a-SiO₂ slab with 4.1 surface OH per nm², bis(cyclopentadienyl)dimethylhafnium adsorbed on a full inhibitor layer of trimethoxy(propyl)silane (bound by Si(nPr)(OMe)3 + H* → SiC5H13O2* + CH4O; 2.8 per nm²), simulation cell cross-section 1.45 nm² by transition-state theory on rev-vdW-DF2//r2SCAN+rVV10 (remark: not checked against measurements; one patch of a glass that a learned potential made; the slab has a lower form; with estimated vibrations) → decadic logarithm of the molecular desorption rate constant in s⁻¹ at 150 °C 12.4
bare Ru(0001), (cyclopentadienyl)tris(dimethylamido)hafnium adsorbed on a full inhibitor layer of 3-hexyne (bound by hexyne → C6H9* + ½ H2; 3.2 per nm²), 1.57 nm² cell by transition-state theory on rev-vdW-DF2//r2SCAN+rVV10 (remark: not checked against measurements; with estimated vibrations) → decadic logarithm of the molecular desorption rate constant in s⁻¹ at 150 °C 11.8
clean W(110) surface, tetrakis(dimethylamido)hafnium adsorbed on a full inhibitor layer of ethanethiol (bound by EtSH → C2H5S* + ½ H2; 6.1 per nm²), less one molecule per cell,, simulation cell cross-section 1.48 nm² by transition-state theory on optB88-vdW//r2SCAN+rVV10 (remark: not checked against measurements; with estimated vibrations) → decadic logarithm of the molecular desorption rate constant in s⁻¹ at 150 °C 11.9
a-Al₂O₃ slab with 7.2 surface OH per nm², isopropoxodimethylaluminium adsorbed on a full inhibitor layer of aniline (bound by aniline + OH* → C6H6N* + H2O; 4.5 per nm²), simulation cell cross-section 1.11 nm² by transition-state theory on ωB97M-V//r2SCAN+rVV10 (remark: not checked against measurements; one patch of a glass that a learned potential made; the slab has a lower form; with estimated vibrations) → decadic logarithm of the molecular desorption rate constant in s⁻¹ at 150 °C 11.7, decadic logarithm of the molecular desorption rate constant in s⁻¹ at 250 °C 12.8
amorphous Si₃N₄ surface with 4.3 NH₂ nm⁻² and 4.3 NH nm⁻², MoCl5 adsorbed on a full inhibitor layer of pivalic acid (bound by tBuCOOH + NH2* → C5H9O2* + NH3; 3.4 per nm²), simulation cell cross-section 1.16 nm² by transition-state theory on optB88-vdW//r2SCAN+rVV10 (remark: not checked against measurements; one patch of a glass that a learned potential made; the slab has a lower form; with estimated vibrations) → decadic logarithm of the molecular desorption rate constant in s⁻¹ at 250 °C 11.2, decadic logarithm of the molecular desorption rate constant in s⁻¹ at 400 °C 12.4, decadic logarithm of the molecular desorption rate constant in s⁻¹ at 550 °C 13.2